Calculated properties

Task: estimate the r²SCAN result for Ba2PdAg3 (Fmmm, no. 69).
Answer: Bader volume averaged over Ba sites 28.2 Å3, Bader volume averaged over Pd sites 29.9 Å3 and Bader volume averaged over Ag sites 28.6 Å3

Q: What does r²SCAN give for Nb3C2 (R-3c, no. 167)?
A: The Bader volume averaged over Nb sites is 14.0 Å3 and the Bader volume averaged over C sites is 11.5 Å3.

Q: What does r²SCAN give for Mn2Pt9Bi (P4/mmm, no. 123)?
A: The Bader volume averaged over Mn sites is 9.6 Å3, the Bader volume averaged over Pt sites is 17.2 Å3 and the Bader volume averaged over Bi sites is 16.5 Å3.

Q: What does r²SCAN give for LaScIr (Pnma, no. 62)?
A: The Bader volume averaged over La sites is 23.6 Å3, the Bader volume averaged over Sc sites is 12.3 Å3 and the Bader volume averaged over Ir sites is 35.0 Å3.

Task: estimate the r2SCAN+rVV10 result for Sr4N2Cl5 (Immm, no. 71).
Answer: Bader volume averaged over Sr sites 18.1 Å3, Bader volume averaged over N sites 16.0 Å3 and Bader volume averaged over Cl sites 32.3 Å3

Task: estimate the r²SCAN result for PtCuAu6 (P4/mmm, no. 123).
Answer: Bader volume averaged over Pt sites 17.3 Å3, Bader volume averaged over Cu sites 11.5 Å3 and Bader volume averaged over Au sites 17.3 Å3

Task: estimate the r²SCAN result for NaTlCaO3 (P21/m, no. 11).
Answer: Bader volume averaged over Na sites 8.3 Å3, Bader volume averaged over Tl sites 16.3 Å3, Bader volume averaged over Ca sites 11.5 Å3 and Bader volume averaged over O sites 15.3 Å3

Q: What does r²SCAN give for SrVH2O (I4/mcm, no. 140)?
A: The Bader volume averaged over Sr sites is 16.4 Å3, the Bader volume averaged over V sites is 10.8 Å3, the Bader volume averaged over O sites is 13.3 Å3 and the Bader volume averaged over H sites is 8.1 Å3.

Q: What does r²SCAN give for Tm2Ru3Ge5 (Ibam, no. 72)?
A: The Bader volume averaged over Tm sites is 15.3 Å3, the Bader volume averaged over Ru sites is 18.9 Å3 and the Bader volume averaged over Ge sites is 17.0 Å3.

Task: estimate the r2SCAN+rVV10 result for K2AgSn3S8 (R3m, no. 160).
Answer: Bader volume averaged over K sites 22.7 Å3, Bader volume averaged over Ag sites 16.6 Å3, Bader volume averaged over Sn sites 14.4 Å3 and Bader volume averaged over S sites 30.2 Å3

Task: estimate the r²SCAN result for La5Mg4Al4 (I4/m).
Answer: Bader volume averaged over La sites 29.4 Å3, Bader volume averaged over Mg sites 10.9 Å3 and Bader volume averaged over Al sites 43.1 Å3

Q: What does r²SCAN give for AgHgF4 (I4/mcm)?
A: The Bader volume averaged over Ag sites is 15.7 Å3, the Bader volume averaged over Hg sites is 16.8 Å3 and the Bader volume averaged over F sites is 12.9 Å3.

Task: estimate the r2SCAN+rVV10 result for Fr2SiSb2 (Ibam).
Answer: Bader volume averaged over Fr sites 48.4 Å3, Bader volume averaged over Si sites 20.4 Å3 and Bader volume averaged over Sb sites 50.3 Å3

Q: What does r²SCAN give for Sc2ZrPd4Si4 (Immm, no. 71)?
A: The Bader volume averaged over Sc sites is 10.5 Å3, the Bader volume averaged over Zr sites is 15.5 Å3, the Bader volume averaged over Pd sites is 18.6 Å3 and the Bader volume averaged over Si sites is 16.4 Å3.

Q: What does r²SCAN give for NaMgZnF6 (P42nm, no. 102)?
A: The Bader volume averaged over Na sites is 7.4 Å3, the Bader volume averaged over Mg sites is 4.6 Å3, the Bader volume averaged over Zn sites is 7.6 Å3 and the Bader volume averaged over F sites is 14.5 Å3.

Task: estimate the r2SCAN+rVV10 result for RbPrS2 (R-3m, no. 166).
Answer: Bader volume averaged over Rb sites 28.0 Å3, Bader volume averaged over Pr sites 20.1 Å3 and Bader volume averaged over S sites 35.0 Å3

Q: What does r²SCAN give for Y4NiAl (F-43m, no. 216)?
A: The Bader volume averaged over Y sites is 21.0 Å3, the Bader volume averaged over Ni sites is 30.9 Å3 and the Bader volume averaged over Al sites is 33.1 Å3.

Q: What does r²SCAN give for LaNiPdGe2 (I-4m2, no. 119)?
A: The Bader volume averaged over La sites is 21.3 Å3, the Bader volume averaged over Ni sites is 14.8 Å3, the Bader volume averaged over Pd sites is 19.1 Å3 and the Bader volume averaged over Ge sites is 18.6 Å3.

Task: estimate the r²SCAN result for Sm2Zr2O7 (Fd-3m, no. 227).
Answer: Bader volume averaged over Sm sites 15.3 Å3, Bader volume averaged over Zr sites 10.1 Å3 and Bader volume averaged over O sites 14.1 Å3

Q: What does r²SCAN give for Sc8Fe2Zn (Imm2)?
A: The Bader volume averaged over Sc sites is 14.5 Å3, the Bader volume averaged over Fe sites is 37.6 Å3 and the Bader volume averaged over Zn sites is 35.0 Å3.

Q: What does r²SCAN give for half-Heusler MnAuSb?
A: The Bader volume averaged over Mn sites is 12.1 Å3, the Bader volume averaged over Au sites is 25.0 Å3 and the Bader volume averaged over Sb sites is 26.5 Å3.

Q: What does r2SCAN+rVV10 give for CaGa2Br8 (C2/m, no. 12)?
A: The Bader volume averaged over Ca sites is 13.9 Å3, the Bader volume averaged over Ga sites is 12.6 Å3 and the Bader volume averaged over Br sites is 39.7 Å3.

Task: estimate the r²SCAN result for HfTaN2 (Pbcm).
Answer: Bader volume averaged over Hf sites 11.1 Å3, Bader volume averaged over Ta sites 12.1 Å3 and Bader volume averaged over N sites 10.5 Å3

Task: estimate the r2SCAN+rVV10 result for C21H14INO2S (P-1, no. 2).
Answer: Bader volume averaged over C sites 10.8 Å3, Bader volume averaged over H sites 6.5 Å3, Bader volume averaged over O sites 19.6 Å3, Bader volume averaged over N sites 17.0 Å3, Bader volume averaged over S sites 6.0 Å3 and Bader volume averaged over I sites 45.4 Å3

Q: What does r2SCAN+rVV10 give for Ba3SnS4 (Pm-3m, no. 221)?
A: The Bader volume averaged over Ba sites is 26.6 Å3, the Bader volume averaged over Sn sites is 28.1 Å3 and the Bader volume averaged over S sites is 34.5 Å3.

Task: estimate the r2SCAN+rVV10 result for Na3Tl3CaBr8 (R-3m, no. 166).
Answer: Bader volume averaged over Na sites 9.7 Å3, Bader volume averaged over Tl sites 32.5 Å3, Bader volume averaged over Ca sites 13.7 Å3 and Bader volume averaged over Br sites 40.8 Å3

Q: What does r²SCAN give for SrNb2As2 (I4/mmm, no. 139)?
A: The Bader volume averaged over Sr sites is 19.3 Å3, the Bader volume averaged over Nb sites is 17.6 Å3 and the Bader volume averaged over As sites is 28.3 Å3.

Q: What does r²SCAN give for MgScGaO4 (Imma, no. 74)?
A: The Bader volume averaged over Mg sites is 4.5 Å3, the Bader volume averaged over Sc sites is 8.0 Å3, the Bader volume averaged over Ga sites is 9.0 Å3 and the Bader volume averaged over O sites is 13.7 Å3.

Q: What does r²SCAN give for SmNiSi3 (Cmmm, no. 65)?
A: The Bader volume averaged over Sm sites is 17.3 Å3, the Bader volume averaged over Ni sites is 14.5 Å3 and the Bader volume averaged over Si sites is 17.3 Å3.

Task: estimate the r²SCAN result for LuAlO3 perovskite.
Answer: Bader volume averaged over Lu sites 11.2 Å3, Bader volume averaged over Al sites 3.1 Å3 and Bader volume averaged over O sites 11.8 Å3

Q: What does r²SCAN give for La2Ni9Sb (Cmmm)?
A: The Bader volume averaged over La sites is 19.5 Å3, the Bader volume averaged over Ni sites is 13.2 Å3 and the Bader volume averaged over Sb sites is 20.3 Å3.

Q: What does r2SCAN+U give for Cu2InF6 (P-1)?
A: The Bader volume averaged over Cu sites is 11.6 Å3, the Bader volume averaged over In sites is 11.2 Å3 and the Bader volume averaged over F sites is 13.6 Å3.